Relaxed structures from a DFT study of these cases:
- a Si dangling bond (backed by three Si) with added S near the interface of HfO2 on Si(001)
- a Si dangling bond (backed by three Si) near the interface of HfO2 on Si(001)

They can include metastable forms and reference structures, such as a clean host or a free molecule. Learned potentials proposed many of the starting structures, and made any amorphous part.

A periodic cell (H3Hf39O90SSi104, charge -1), relaxed in r2SCAN:
237
Lattice="10.8885 0 0 0 10.8885 0 -0.3885 -0.5417 31.6355" pbc="T T T"
O 6.599 9.65 0.033
O 1.434 9.417 0.142
O 1.255 4.197 0.276
Si 7.706 8.426 0.402
Si 0.216 10.495 0.391
Si 5.519 10.816 0.533
Si 2.44 3.088 0.555
Si 0.024 5.223 0.64
Si 5.896 4.984 0.727
Si 2.487 8.281 0.685
Si 7.537 3.209 0.768
Si 1.272 1.343 1.688
Si 9.409 9.498 1.72
Si 4.04 4.118 1.926
Si 1.211 6.796 1.942
Si 6.752 6.825 1.894
Si 4.017 9.567 1.888
Si 6.666 1.401 1.956
Si 9.375 4.074 1.959
Si 8.126 0.013 3.168
Si 2.615 0.059 3.184
Si 10.792 2.645 3.171
Si 5.352 8.169 3.236
Si 10.715 8.183 3.219
Si 5.289 2.712 3.328
Si 2.654 5.483 3.259
Si 8.112 5.521 3.312
Si 1.264 4.064 4.541
Si 1.232 9.568 4.54
Si 6.74 9.552 4.549
Si 9.444 1.348 4.589
Si 3.935 1.359 4.647
Si 6.695 4.122 4.608
Si 3.978 6.848 4.626
Si 9.451 6.849 4.671
Si 5.358 0 5.935
Si 8.073 2.737 5.933
Si -0.064 5.442 5.945
Si 2.594 8.215 5.936
Si 10.785 0.007 5.96
Si 2.593 2.746 5.973
Si 5.334 5.474 5.977
Si 8.06 8.213 5.97
Si 1.237 1.385 7.321
Si 6.704 1.378 7.306
Si 3.967 4.107 7.335
Si 9.435 4.1 7.296
Si 1.27 6.824 7.318
Si 6.7 6.848 7.317
Si 3.981 9.55 7.301
Si 9.42 9.553 7.34
Si 8.077 5.479 8.642
Si 2.625 0.036 8.651
Si 8.053 0.026 8.695
Si 5.341 2.737 8.677
Si 10.779 2.751 8.678
Si 2.621 5.475 8.704
Si -0.107 8.178 8.68
Si 5.325 8.188 8.675
Si 3.953 1.39 10.043
Si 9.423 1.399 10.04
Si 6.716 4.133 10.001
Si 9.423 6.813 10.044
Si 6.668 9.55 10.05
Si 1.28 9.554 10.008
Si 1.244 4.108 10.059
Si 3.997 6.828 10.064
Si -0.064 0.043 11.36
Si 5.283 0.018 11.406
Si 2.616 2.765 11.43
Si 8.074 2.799 11.368
Si 5.359 5.445 11.409
Si -0.105 5.468 11.433
Si 2.624 8.206 11.39
Si 8.026 8.153 11.385
Si 9.437 9.546 12.631
Si 6.629 1.485 12.651
Si 1.262 1.393 12.794
Si 3.984 4.125 12.806
Si 9.421 4.112 12.811
Si 1.302 6.83 12.756
Si 6.692 6.787 12.807
Si 3.937 9.541 12.817
Si 8.05 0.107 13.821
Si -0.103 8.203 14.017
Si 5.282 8.122 14.147
Si 2.58 0.035 14.202
Si 5.319 2.744 14.176
Si -0.06 2.782 14.175
Si 8.043 5.423 14.212
Si 2.7 5.545 14.191
Si 6.743 9.635 15.139
Si 9.293 1.392 15.309
Si 9.523 6.81 15.414
Si 1.372 4.144 15.539
Si 1.208 9.484 15.486
Si 4.012 1.326 15.602
Si 6.638 4.094 15.63
Si 3.963 6.901 15.731
Si 8.142 8.361 16.427
Si 10.356 -0.244 16.544
Si 5.644 0.012 16.763
Si 7.744 2.366 16.802
Si 0.11 5.637 16.832
Si 2.943 2.986 16.915
Si 2.602 8.405 17.032
Si 5.151 5.262 17.112
O 9.2 9.519 17.183
O 6.705 1.164 17.294
O 7.015 7.659 17.324
O 4.06 4.049 17.576
O 10.219 4.773 17.946
O 10.57 0.473 18.015
H 8.412 2.854 18.022
O 5.225 9.935 18.031
S 1.288 6.948 18.058
O 2.366 2.346 18.317
O 5.761 5.775 18.553
Hf 5.992 7.995 19.036
Hf 9.24 10.203 19.282
O 7.735 8.95 19.423
Hf 0.978 1.374 19.452
Hf 3.607 9.903 19.543
O 1.595 10.282 19.54
O 3.907 7.814 19.569
O 8.521 6.139 19.848
O 8.053 0.833 19.873
O 4.293 0.987 19.907
O 10.547 2.768 19.889
Hf 9.988 4.773 19.924
O 5.937 2.995 19.974
Hf 3.925 3.093 20.175
O 10.101 8.703 20.279
Hf 6.758 4.931 20.422
O 2.439 4.473 20.464
O 8.436 3.732 20.649
O 5.416 9.64 20.577
Hf 6.201 0.762 20.743
O 10.449 0.332 20.787
O 6.484 7.147 20.799
O 4.758 5.016 21.026
O 2.064 1.911 21.069
Hf 3.236 6.529 21.055
Hf 8.382 7.821 21.17
Hf 9.156 1.941 21.382
Hf 0.827 9.525 21.442
O 0.291 5.231 21.48
O 1.461 7.588 21.578
O 2.904 10.012 21.558
O 7.527 9.864 21.883
O 7.232 1.877 22.143
O 4.078 2.783 22.215
Hf 1.578 3.748 22.233
O 4.312 7.564 22.297
O 9.073 6.273 22.408
O 6.834 4.901 22.474
O 5.206 0.357 22.623
O 10.59 2.784 22.582
Hf 3.178 0.796 22.674
Hf 5.619 8.972 22.668
O 10.075 8.664 22.804
O 2.971 5.34 22.895
Hf 0.094 6.699 22.961
Hf 4.962 4.462 23.193
O 1.003 -0.352 23.263
O 7.368 7.922 23.262
O 9.173 0.718 23.364
O 1.997 2.181 23.632
Hf 8.542 9.712 23.697
Hf 6.716 1.454 24.049
O 0.797 4.984 24.02
Hf 7.762 5.962 23.995
Hf 0.177 1.416 24.063
O 1.576 7.658 24.321
O 3.25 -0.323 24.445
O 5.998 3.233 24.401
O 5.648 5.948 24.491
O 6.615 10.333 24.487
O 4.924 8.522 24.707
O 9.876 6.608 24.82
Hf 2.566 5.92 24.894
O 3.608 4.162 25.065
O 8.495 4.375 25.169
Hf 1.602 9.521 25.195
O 5.037 1.318 25.525
O 0.204 2.801 25.518
O 7.952 1.486 25.718
Hf 10.452 4.741 25.729
O 8.824 9.56 25.68
O 0.69 0.345 25.782
Hf 4.782 10.233 25.801
O 7.581 6.963 25.859
Hf 5.603 7.203 26.085
Hf 4.309 2.942 26.41
O 1.35 5.562 26.491
O 3.592 6.746 26.468
Hf 9.356 7.714 26.54
O 0.301 8.649 26.703
O 3.039 9.382 26.704
Hf 7.714 3.266 26.788
O 5.855 4.177 26.874
O 6.169 9.155 27.023
Hf 7.952 -0.15 27.243
Hf 0.415 1.777 27.335
O 2.434 2.65 27.34
O 9.697 3.324 27.322
O 9.851 5.935 27.485
O 9.766 0.434 27.84
O 4.423 0.307 27.894
O 7.046 1.692 27.957
Hf 2.208 6.567 28.056
O 6.001 6.731 28.14
O 8.843 8.837 28.196
O 1.38 0.157 28.515
Hf 3.048 9.846 28.639
O 4.667 2.933 28.744
O 7.761 4.316 28.704
O 3.584 5.258 28.706
Hf -0.139 9.663 28.663
Hf 5.778 4.865 28.861
O 1.605 8.372 28.936
Hf 9.989 4.561 28.997
O 6.93 -0.442 29.117
O 0.444 2.907 29.084
Hf 5.579 1.137 29.232
Hf 2.421 3.569 29.157
O 1.106 5.293 29.151
Hf 6.383 8.487 29.166
O 4.432 8.635 29.391
O 7.513 7.4 30.505
O 10.213 10.192 30.512
O 2.75 2.396 30.733
O 4.672 0.208 30.83
O 5.391 4.841 30.798
H 7.372 2.293 30.943
O 9.765 5.081 30.908
H 2.744 7.05 31.168

A periodic cell (H3Hf39O90SSi104, charge -1), relaxed in r2SCAN:
237
Lattice="10.8885 0 0 0 10.8885 0 -0.3885 -0.5417 31.6355" pbc="T T T"
O 1.393 9.371 0.148
O 1.234 4.166 0.275
Si 7.683 8.395 0.387
Si 0.198 10.474 0.396
Si 2.433 3.071 0.543
Si 5.453 10.76 0.479
Si 0.012 5.197 0.648
Si 7.503 3.183 0.749
Si 5.872 4.967 0.724
Si 2.452 8.239 0.685
Si 1.266 1.316 1.68
Si 9.379 9.473 1.707
Si 6.616 1.358 1.901
Si 9.351 4.037 1.943
Si 4.02 4.095 1.925
Si 6.737 6.799 1.891
Si 3.988 9.523 1.88
Si 1.189 6.76 1.957
Si 8.084 -0.017 3.141
Si 2.596 0.024 3.179
Si 10.772 2.609 3.159
Si 5.33 8.133 3.231
Si 10.684 8.155 3.212
Si 5.267 2.672 3.308
Si 2.634 5.447 3.264
Si 8.093 5.484 3.304
Si 1.243 4.024 4.537
Si 1.208 9.532 4.532
Si 6.717 9.518 4.54
Si 3.918 1.322 4.639
Si 9.415 1.309 4.568
Si 6.676 4.079 4.594
Si 3.961 6.809 4.624
Si 9.43 6.812 4.665
Si 5.338 -0.038 5.929
Si 10.757 -0.029 5.948
Si 8.055 2.697 5.922
Si 10.807 5.405 5.937
Si 2.57 8.172 5.926
Si 2.574 2.704 5.968
Si 5.317 5.43 5.971
Si 8.038 8.176 5.963
Si 1.215 1.342 7.314
Si 6.688 1.336 7.3
Si 3.95 4.064 7.331
Si 9.42 4.059 7.283
Si 1.252 6.781 7.316
Si 6.684 6.805 7.312
Si 3.959 9.502 7.286
Si 9.402 9.512 7.335
Si 2.601 -0.023 8.636
Si 8.068 5.436 8.633
Si 8.037 -0.015 8.693
Si 5.327 2.692 8.673
Si 10.762 2.716 8.672
Si 2.603 5.431 8.702
Si 5.301 8.144 8.665
Si 10.763 8.135 8.677
Si 3.933 1.325 10.019
Si 9.41 1.364 10.035
Si 6.709 4.09 9.992
Si 9.413 6.762 10.044
Si 1.26 9.506 10.009
Si 6.65 9.499 10.04
Si 1.228 4.065 10.062
Si 3.978 6.785 10.06
Si -0.088 -0.001 11.355
Si 5.271 -0.027 11.398
Si 2.595 2.682 11.401
Si 8.07 2.767 11.37
Si -0.107 5.435 11.448
Si 5.348 5.396 11.392
Si 8.002 8.099 11.372
Si 2.6 8.152 11.395
Si 6.626 1.44 12.639
Si 9.406 9.499 12.611
Si 3.981 4.028 12.742
Si 1.238 1.34 12.799
Si 9.419 4.075 12.828
Si 6.682 6.729 12.803
Si 1.298 6.79 12.799
Si 3.923 9.493 12.808
Si 8.033 0.057 13.809
Si -0.129 8.19 14.029
Si 2.71 5.419 14.143
Si 5.284 8.084 14.132
Si 2.585 -0.003 14.204
Si -0.061 2.74 14.2
Si 5.327 2.706 14.151
Si 8.051 5.4 14.235
Si 6.721 9.607 15.149
Si 9.274 1.339 15.306
Si 9.53 6.793 15.448
Si 1.187 9.488 15.499
Si 4.008 1.316 15.577
Si 6.659 4.023 15.633
Si 1.368 4.112 15.561
Si 4.035 6.716 15.643
Si 1.94 7.459 16.341
Si 8.135 8.344 16.43
Si 10.344 -0.262 16.567
Si 5.58 -0.02 16.745
Si 7.72 2.28 16.811
Si 2.945 2.958 16.91
Si 0.173 5.676 16.853
Si 5.191 5.185 17.115
O 9.196 9.501 17.204
O 6.668 1.089 17.334
O 6.996 7.663 17.334
O 4.074 4.004 17.604
O 10.201 4.758 17.898
O 10.568 0.463 18.035
H 8.392 2.778 18.025
O 5.021 9.894 17.965
O 2.375 2.329 18.321
S 1.308 6.891 18.322
O 5.761 5.761 18.546
Hf 5.961 8.009 19.015
Hf 9.215 10.227 19.296
O 7.692 8.997 19.416
Hf 0.984 1.384 19.456
O 3.887 7.905 19.532
O 1.646 10.282 19.527
Hf 3.652 9.989 19.677
O 8.069 0.884 19.899
O 4.317 1.049 19.927
O 10.576 2.796 19.893
Hf 10.017 4.806 19.873
O 8.549 6.174 19.855
O 5.952 3.015 20.021
Hf 3.918 3.147 20.166
O 10.08 8.743 20.304
Hf 6.78 4.965 20.424
O 2.439 4.515 20.465
O 8.464 3.769 20.626
O 5.449 9.717 20.618
O 10.469 0.359 20.795
Hf 6.227 0.875 20.776
O 6.48 7.149 20.754
O 4.763 5.061 21.013
Hf 3.251 6.593 21.048
O 2.069 1.94 21.076
Hf 8.358 7.847 21.167
Hf 9.19 1.993 21.389
O 0.288 5.272 21.477
Hf 0.824 9.568 21.469
O 1.475 7.641 21.592
O 2.916 10.072 21.62
O 7.553 9.91 21.9
O 7.277 1.948 22.18
O 4.051 2.857 22.215
Hf 1.587 3.802 22.236
O 4.341 7.643 22.267
O 9.078 6.331 22.421
O 6.844 4.939 22.475
O 5.22 0.455 22.645
O 10.607 2.83 22.596
Hf 3.184 0.874 22.716
Hf 5.636 9.063 22.715
O 10.111 8.715 22.831
O 2.979 5.417 22.889
Hf 0.103 6.738 22.96
Hf 4.961 4.521 23.186
O 7.364 7.958 23.249
O 1.022 -0.292 23.28
O 9.197 0.753 23.386
O 2.004 2.247 23.656
Hf 8.565 9.751 23.706
O 0.811 5.031 24.027
Hf 7.777 5.998 24.005
Hf 0.186 1.463 24.084
Hf 6.734 1.495 24.077
O 1.588 7.715 24.33
O 5.95 3.257 24.394
O 3.269 -0.258 24.476
O 5.667 5.99 24.495
O 6.62 10.363 24.468
O 4.92 8.568 24.727
O 9.89 6.644 24.828
Hf 2.572 5.981 24.902
O 3.613 4.226 25.059
O 8.502 4.408 25.192
Hf 1.624 9.568 25.224
O 0.221 2.848 25.536
O 5.077 1.348 25.576
O 7.96 1.518 25.745
Hf 10.469 4.787 25.742
O 8.827 9.603 25.695
O 0.704 0.39 25.799
O 7.601 7.018 25.848
Hf 4.781 10.272 25.848
Hf 5.623 7.243 26.09
Hf 4.338 3.002 26.389
O 1.365 5.626 26.506
O 3.611 6.797 26.472
Hf 9.371 7.757 26.549
O 0.314 8.694 26.713
O 3.043 9.445 26.747
Hf 7.75 3.291 26.828
O 5.892 4.203 26.881
O 6.189 9.186 27.036
Hf 7.975 -0.127 27.282
O 2.467 2.689 27.338
O 9.728 3.366 27.344
Hf 0.444 1.816 27.352
O 9.861 5.978 27.497
O 4.458 0.321 27.922
O 9.788 0.477 27.856
O 7.074 1.712 27.999
Hf 2.253 6.623 28.074
O 6.047 6.745 28.125
O 8.861 8.879 28.205
O 1.403 0.199 28.538
O 4.696 2.957 28.75
O 7.785 4.337 28.728
O 3.62 5.288 28.691
Hf -0.108 9.701 28.671
Hf 3.084 9.893 28.715
Hf 5.807 4.89 28.872
Hf 10.033 4.606 29.01
O 1.62 8.422 28.958
O 0.483 2.952 29.092
O 6.93 -0.43 29.151
Hf 2.462 3.603 29.155
O 1.144 5.339 29.16
Hf 6.381 8.493 29.175
Hf 5.598 1.165 29.258
O 4.414 8.554 29.337
O 7.508 7.373 30.491
O 10.216 10.206 30.516
O 4.56 0.098 30.747
O 2.768 2.413 30.728
O 5.374 4.848 30.801
H 7.329 2.284 30.914
O 9.774 5.096 30.918
H 2.707 7.014 31.163
O 6.165 9.062 31.618

A periodic cell (H3Hf39O90SSi104, charge -1), relaxed in r2SCAN:
237
Lattice="10.8885 0 0 0 10.8885 0 -0.3885 -0.5417 31.6355" pbc="T T T"
O 1.368 9.341 0.151
O 1.217 4.144 0.285
Si 7.674 8.388 0.379
Si 0.192 10.464 0.393
Si 2.427 3.061 0.537
Si 5.439 10.754 0.459
Si 7.487 3.172 0.741
Si 5.861 4.962 0.715
Si 0.003 5.185 0.651
Si 2.44 8.219 0.675
Si 1.263 1.298 1.674
Si 9.37 9.46 1.699
Si 6.601 1.344 1.889
Si 9.337 4.018 1.934
Si 4.011 4.083 1.92
Si 6.727 6.787 1.885
Si 3.977 9.507 1.863
Si 1.183 6.742 1.957
Si 8.066 -0.036 3.129
Si 10.757 2.586 3.146
Si 2.585 -0.001 3.17
Si 5.312 8.114 3.22
Si 10.671 8.135 3.203
Si 5.254 2.653 3.298
Si 2.621 5.425 3.262
Si 8.077 5.462 3.295
Si 1.227 3.996 4.524
Si 1.196 9.506 4.525
Si 6.701 9.495 4.527
Si 3.907 1.298 4.627
Si 9.4 1.285 4.556
Si 6.661 4.055 4.585
Si 3.946 6.787 4.619
Si 9.416 6.787 4.651
Si 5.322 -0.065 5.916
Si 10.738 -0.059 5.936
Si 8.036 2.667 5.912
Si 10.787 5.373 5.92
Si 2.551 8.143 5.926
Si 8.019 8.146 5.946
Si 2.556 2.673 5.952
Si 5.298 5.401 5.96
Si 1.2 1.309 7.297
Si 6.67 1.304 7.29
Si 3.93 4.029 7.316
Si 9.403 4.029 7.269
Si 1.226 6.74 7.304
Si 6.666 6.776 7.296
Si 3.946 9.477 7.276
Si 9.382 9.478 7.32
Si 2.584 -0.053 8.624
Si 8.044 5.402 8.615
Si 8.014 -0.056 8.68
Si 5.301 2.655 8.66
Si 10.743 2.677 8.652
Si 2.575 5.384 8.688
Si 5.288 8.112 8.652
Si 10.733 8.091 8.663
Si 3.917 1.287 10.019
Si 9.391 1.322 10.008
Si 6.686 4.053 9.969
Si 3.95 6.75 10.027
Si 9.374 6.726 10.037
Si 1.243 9.458 9.979
Si 6.631 9.462 10.041
Si 1.208 4.006 10.054
Si -0.105 -0.055 11.316
Si 8.041 2.717 11.337
Si 5.246 -0.073 11.403
Si 2.569 2.622 11.416
Si -0.141 5.383 11.416
Si 5.313 5.365 11.354
Si 2.589 8.119 11.372
Si 7.967 8.056 11.391
Si 6.612 1.397 12.628
Si 9.401 9.465 12.601
Si 3.968 4.003 12.721
Si 1.271 6.744 12.739
Si 1.223 1.225 12.795
Si 9.384 4.021 12.785
Si 6.59 6.696 12.803
Si 3.896 9.443 12.822
Si 8.013 0.007 13.809
Si -0.135 8.142 13.99
Si -0.101 2.642 14.118
Si 5.303 2.669 14.132
Si 2.678 5.38 14.095
Si 7.969 5.336 14.155
Si 5.197 8.033 14.2
Si 2.545 -0.124 14.263
Si 6.699 9.559 15.151
Si 9.279 1.275 15.294
Si 9.425 6.753 15.305
Si 1.349 3.984 15.425
Si 3.993 1.273 15.553
Si 6.627 3.998 15.608
Si 1.176 9.292 15.603
Si 3.87 6.666 15.73
Si 8.15 8.331 16.436
Si 0.134 5.613 16.534
Si 10.368 10.573 16.574
Si 5.596 -0.014 16.736
Si 7.743 2.281 16.779
Si 1.806 7.287 16.846
Si 2.945 2.93 16.873
Si 5.172 5.171 17.114
O 9.206 9.472 17.207
O 6.688 1.098 17.302
O 7.028 7.643 17.343
O 4.065 3.974 17.575
O 10.324 4.904 17.807
O 10.599 0.454 18.018
H 8.432 2.807 17.973
O 5.043 9.92 17.959
O 2.353 2.299 18.253
O 5.777 5.745 18.523
S 1.399 7 18.899
Hf 6.013 8.053 19.03
Hf 9.242 10.293 19.313
O 7.726 9.063 19.417
Hf 1.009 1.434 19.469
O 4.004 7.975 19.536
O 1.691 10.342 19.558
Hf 3.699 10.04 19.699
O -0.227 2.922 19.849
Hf 10.171 4.973 19.792
O 8.649 6.274 19.84
O 8.104 0.965 19.871
O 4.383 1.101 19.91
O 6.015 3.073 20.027
Hf 3.985 3.191 20.197
O 10.11 8.832 20.341
Hf 6.846 5.021 20.41
O 2.48 4.527 20.471
O 8.564 3.89 20.554
O 5.503 9.78 20.628
O 6.545 7.175 20.739
O 10.488 0.456 20.789
Hf 6.283 0.915 20.788
O 4.8 5.111 21.004
Hf 3.237 6.631 21.001
O 2.118 1.978 21.072
Hf 8.409 7.906 21.183
Hf 9.229 2.13 21.331
O 0.345 5.353 21.499
Hf 0.868 9.627 21.483
O 2.978 10.13 21.639
O 1.522 7.735 21.719
O 7.591 9.979 21.906
O 7.342 2.023 22.163
O 4.104 2.899 22.227
Hf 1.614 3.855 22.237
O 4.373 7.691 22.223
O 9.112 6.393 22.434
O 6.892 4.993 22.459
O -0.256 2.885 22.588
O 5.269 0.522 22.657
Hf 3.225 0.933 22.735
Hf 5.645 9.096 22.711
O 3.011 5.465 22.884
O 10.131 8.775 22.861
Hf 0.136 6.801 22.997
Hf 5.005 4.578 23.172
O 7.377 8.009 23.244
O 1.056 -0.235 23.28
O 9.203 0.811 23.439
O 2.027 2.303 23.653
Hf 8.583 9.807 23.72
O 0.843 5.076 24.043
Hf 7.808 6.047 24.005
Hf 0.202 1.509 24.077
Hf 6.791 1.551 24.061
O 6.026 3.316 24.362
O 1.616 7.753 24.39
O 3.292 -0.199 24.491
O 5.693 6.041 24.488
O 6.64 10.421 24.496
O 4.933 8.618 24.72
O 9.916 6.687 24.847
Hf 2.605 6.009 24.906
O 3.655 4.258 25.058
O 8.529 4.457 25.202
Hf 1.654 9.615 25.242
O 0.236 2.887 25.537
O 5.103 1.416 25.565
O 8.844 9.643 25.713
O 0.718 0.434 25.798
O 7.978 1.56 25.77
Hf 10.496 4.83 25.752
O 7.621 7.064 25.848
Hf 4.82 10.332 25.837
Hf 5.64 7.293 26.083
Hf 4.343 3.036 26.406
O 1.399 5.651 26.521
O 3.641 6.829 26.48
Hf 9.386 7.799 26.56
O 0.328 8.744 26.733
O 3.074 9.485 26.749
Hf 7.768 3.331 26.824
O 5.906 4.229 26.888
O 6.208 9.224 27.038
Hf 7.995 -0.087 27.291
O 2.477 2.726 27.345
O 9.747 3.405 27.35
Hf 0.456 1.853 27.351
O 9.887 6.019 27.508
O 4.484 0.366 27.912
O 9.808 0.514 27.869
O 7.094 1.754 28.021
Hf 2.281 6.658 28.081
O 6.07 6.773 28.114
O 8.874 8.913 28.22
O 1.427 0.233 28.54
O 7.804 4.376 28.732
O 3.641 5.318 28.695
Hf -0.081 9.735 28.669
Hf 3.114 9.931 28.716
O 4.706 2.989 28.76
Hf 5.829 4.924 28.869
Hf 10.052 4.641 29.011
O 1.649 8.461 28.967
O 0.5 2.989 29.097
O 6.941 -0.4 29.162
Hf 2.477 3.637 29.161
O 1.166 5.376 29.177
Hf 6.401 8.52 29.162
Hf 5.617 1.2 29.261
O 4.435 8.571 29.321
O 7.505 7.371 30.485
O 10.224 10.224 30.52
O 4.545 0.095 30.728
O 2.772 2.426 30.728
O 5.372 4.86 30.8
H 7.316 2.275 30.906
O 9.774 5.105 30.927
H 2.696 6.993 31.155
O 6.161 9.061 31.615

A periodic cell (H3Hf39O90SSi104, charge +1), relaxed in r2SCAN:
237
Lattice="10.8885 0 0 0 10.8885 0 -0.3885 -0.5417 31.6355" pbc="T T T"
O 1.317 9.336 0.15
O 1.195 4.141 0.253
Si 7.624 8.362 0.373
Si 0.151 10.47 0.402
Si 5.342 10.691 0.426
Si 2.404 3.061 0.526
Si 10.869 5.176 0.644
Si 7.432 3.165 0.721
Si 5.813 4.959 0.724
Si 2.378 8.204 0.677
Si 1.233 1.301 1.667
Si 9.314 9.461 1.68
Si 6.527 1.319 1.827
Si 9.299 4.007 1.905
Si 3.964 4.087 1.924
Si 6.688 6.778 1.89
Si 3.916 9.479 1.873
Si 1.134 6.731 1.965
Si 8.004 -0.037 3.097
Si 10.721 2.587 3.13
Si 2.544 0.001 3.165
Si 5.275 8.107 3.221
Si 10.618 8.137 3.189
Si 5.211 2.638 3.272
Si 2.578 5.425 3.267
Si 8.048 5.452 3.28
Si 9.35 1.285 4.526
Si 1.183 3.996 4.521
Si 1.15 9.507 4.507
Si 6.659 9.499 4.517
Si 3.87 1.296 4.617
Si 6.625 4.044 4.56
Si 3.907 6.786 4.615
Si 9.376 6.787 4.641
Si 5.286 -0.061 5.909
Si 10.694 -0.054 5.911
Si 2.521 2.675 5.941
Si 8.002 2.671 5.892
Si 5.267 5.396 5.941
Si 10.75 5.382 5.914
Si 2.513 8.152 5.907
Si 7.98 8.15 5.933
Si 1.159 1.312 7.278
Si 6.639 1.312 7.273
Si 3.9 4.034 7.301
Si 9.359 4.038 7.255
Si 1.199 6.751 7.288
Si 6.627 6.778 7.281
Si 3.905 9.481 7.262
Si 9.349 9.484 7.301
Si 2.546 -0.046 8.608
Si 5.277 2.666 8.644
Si 10.712 2.695 8.628
Si 8.002 5.41 8.608
Si 5.247 8.116 8.636
Si 10.707 8.102 8.642
Si 7.988 -0.043 8.658
Si 2.555 5.402 8.67
Si 3.888 1.3 9.99
Si 9.361 1.347 9.985
Si 1.181 4.033 10.023
Si 6.642 4.068 9.976
Si 9.352 6.734 10.01
Si 3.925 6.756 10.031
Si 1.211 9.465 9.968
Si 6.601 9.473 10.004
Si -0.133 -0.026 11.286
Si 8.023 2.741 11.328
Si 7.944 8.069 11.344
Si 5.228 -0.055 11.364
Si 2.551 2.661 11.372
Si 5.272 5.371 11.386
Si 10.726 5.4 11.399
Si 2.551 8.119 11.367
Si 9.349 9.504 12.544
Si 6.582 1.422 12.599
Si 1.213 1.276 12.733
Si 3.898 4.011 12.758
Si 9.385 4.037 12.781
Si 6.62 6.702 12.786
Si 1.228 6.752 12.751
Si 3.89 9.452 12.77
Si 7.979 0.035 13.778
Si 10.694 8.197 13.933
Si -0.112 2.643 14.11
Si 5.294 2.69 14.12
Si 5.224 8.057 14.135
Si 2.575 -0.036 14.16
Si 7.988 5.336 14.181
Si 2.579 5.372 14.173
Si 6.649 9.615 15.126
Si 9.239 1.296 15.269
Si 9.339 6.885 15.317
Si 1.143 9.464 15.421
Si 4.03 1.255 15.535
Si 1.348 3.849 15.552
Si 6.621 4 15.614
Si 3.978 6.652 15.639
Si 8.068 8.422 16.427
Si 10.342 -0.271 16.541
Si 2.021 7.603 16.516
Si 0.21 6.226 16.632
O 0.378 4.596 16.702
Si 5.585 -0.025 16.759
Si 7.717 2.273 16.781
Si 3.013 2.849 16.902
Si 5.173 5.165 17.117
O 9.174 9.521 17.19
O 6.681 1.084 17.338
O 6.991 7.689 17.356
O 4.081 3.96 17.581
O 10.63 0.437 18.002
H 8.428 2.802 17.967
O 5.029 9.906 17.985
O 2.454 2.249 18.318
S 0.932 7.179 18.411
O 5.712 5.767 18.532
Hf 6.005 7.965 19.056
O 8.565 5.67 19.345
Hf 9.255 10.279 19.276
O 7.724 9.049 19.438
Hf 1.024 1.406 19.463
O 3.919 7.893 19.543
O 1.707 10.305 19.554
O 10.57 2.859 19.658
Hf 3.712 9.999 19.712
O 8.129 0.928 19.931
O 4.385 1.054 19.994
O 6.046 3.006 20.05
Hf 10.055 4.726 20.114
Hf 3.994 3.174 20.203
O 10.095 8.809 20.338
Hf 6.9 4.899 20.425
O 2.501 4.549 20.477
O 6.747 7.039 20.661
O 5.506 9.681 20.662
O 10.526 0.398 20.774
Hf 6.284 0.835 20.823
O 8.607 3.789 21.031
O 4.843 5.08 21.006
O 2.102 1.971 21.078
Hf 3.326 6.602 21.091
Hf 8.368 8.094 21.274
Hf 9.219 1.917 21.513
Hf 0.887 9.609 21.488
O 0.386 5.289 21.582
O 1.524 7.676 21.597
O 2.986 10.052 21.65
O 7.605 9.988 21.934
O 4.055 2.919 22.238
O 9.115 6.417 22.235
O 7.304 1.89 22.259
Hf 1.721 3.825 22.306
O 4.499 7.62 22.264
O -0.139 2.805 22.533
O 6.888 4.966 22.508
O 5.23 0.466 22.679
Hf 3.202 0.873 22.747
Hf 5.627 9.133 22.835
O 3.044 5.482 22.918
O 10.132 8.788 22.865
Hf 0.143 6.797 22.977
Hf 5.011 4.595 23.212
O 1.111 -0.208 23.252
O 7.405 8.029 23.257
O 9.309 0.783 23.404
O 2.101 2.285 23.721
Hf 8.604 9.825 23.806
Hf 7.838 6.048 23.989
Hf 0.274 1.515 24.117
O 0.863 5.078 24.062
Hf 6.688 1.527 24.159
O 1.612 7.773 24.327
O 5.898 3.285 24.441
O 3.315 -0.259 24.497
O 5.76 6.025 24.519
O 6.662 10.382 24.489
O 9.894 6.677 24.779
O 4.941 8.597 24.774
Hf 2.596 6.047 24.956
O 3.64 4.312 25.089
O 8.532 4.455 25.204
Hf 1.661 9.593 25.289
O 5.076 1.354 25.632
O 0.273 2.9 25.554
O 0.737 0.422 25.81
O 7.963 1.552 25.758
Hf 10.511 4.834 25.761
O 7.66 7.097 25.82
O 8.879 9.667 25.752
Hf 4.759 10.289 25.951
Hf 5.686 7.264 26.125
Hf 4.375 3.063 26.393
O 1.392 5.725 26.548
O 3.658 6.868 26.49
Hf 9.409 7.791 26.59
O 0.346 8.721 26.729
O 3.035 9.514 26.815
Hf 7.801 3.323 26.863
O 5.945 4.231 26.902
O 6.216 9.203 27.067
O 2.512 2.731 27.348
Hf 8.005 -0.109 27.356
Hf 0.486 1.855 27.383
O 9.779 3.411 27.353
O 9.877 6.012 27.496
O 9.816 0.53 27.878
O 4.497 0.319 27.974
O 7.095 1.72 28.03
Hf 2.355 6.712 28.136
O 6.13 6.747 28.12
O 8.901 8.914 28.226
O 1.432 0.25 28.563
O 3.687 5.307 28.668
Hf -0.07 9.746 28.706
O 4.743 2.969 28.764
O 7.831 4.34 28.751
Hf 5.863 4.905 28.902
Hf 3.115 9.959 28.864
Hf 10.103 4.653 29.024
O 1.625 8.494 29.017
O 0.534 3.005 29.099
O 6.929 -0.432 29.206
Hf 2.517 3.648 29.164
O 1.207 5.4 29.174
O 4.337 8.413 29.218
Hf 6.33 8.49 29.202
Hf 5.635 1.191 29.299
O 7.465 7.341 30.477
O 10.202 10.253 30.522
O 4.401 -0.058 30.639
O 2.786 2.425 30.728
O 5.336 4.863 30.805
H 7.235 2.289 30.869
O 9.777 5.129 30.913
H 2.642 6.984 31.155
O 6.065 8.998 31.555
